compound  space group  method  net magnetic moment μ [μB/atom]
Nb$_{4}$SrSe$_{8}$  No. 12  r2SCAN+rVV10  0.00
Ag$_{4}$CaF$_{7}$  No. 2  r²SCAN  0.00
Cr$_{3}$Al$_{2}$NiS$_{8}$  No. 160  r²SCAN  0.00
Cu$_{2}$PdNi  No. 59  r²SCAN  0.00
PuAuCd$_{2}$O$_{6}$  No. 12  r²SCAN  0.30
TiLa$_{3}$O$_{6}$  No. 36  r2SCAN+U  0.10
RhNi$_{6}$Mn  No. 123  r²SCAN  1.18
USr$_{2}$Cs$_{3}$O$_{6}$  No. 12  r2SCAN+U  0.08
IrPuRbO$_{6}$  No. 12  r²SCAN  0.09
Al$_{2}$Fe$_{2}$Mn$_{2}$CrW  No. 115  r²SCAN  0.00
Pb2CoPuO8  P2/m  r²SCAN  0.00
C$_{2}$H$_{5}$Cu$_{2}$N$_{5}$O$_{5}$S  No. 14  r2SCAN+rVV10  0.00